formula, symmetry, system, theory, remark, result
In3GaS4, I-42m, -, DFT-LDA, -, lowest ω_opt(Γ) (< 0 if imaginary) -50.12 cm-1
ZnSn3O4, -, free-standing 2D crystal, r2SCAN+rVV10, doubtful, electron affinity χ 2.7 eV